Computed values

At the r2SCAN+rVV10 level, the band of the skeletal bend at Mo bonded to three N and O (mixed with the Mo-N stretch of N bonded to C and Mo; skeletal bend at C bonded to three C and N; the higher in wavenumber of 2 such; one mode per cell) at the reacting site after the step O-H* + Mo(NtBu)2(NMe2)2 → O-Mo(NtBu)2(NMe2)* + HNMe2 on hydroxylated α-cristobalite SiO2(101) (single silanols, 4.9 OH/nm²) (slab model with a cell area of 1.6 nm²) (remark: not checked against measurements; the product may have lower forms) shows an infrared band strength per cell for out-of-plane polarisation of 5.4 km/mol.
According to rev-vdW-DF2, the band of the Hf-O stretch of O bonded to Hf and Si (mixed with the motion of the slab's own bonds; Si-O stretch of O bonded to Hf and Si; one mode per cell) at the reacting site before the step O-H* + O-HfCl3* → (O)2HfCl2* + HCl (earlier: HfCl4 binds at O-H and loses Cl as HCl) on Si(100)-(2×1):H,OH (one of each per dimer, OH at the same end of every dimer in a row) (slab model with a cell area of 1.2 nm²) (remark: not checked against measurements) has an infrared band strength per cell for out-of-plane polarisation of 2.2 km/mol.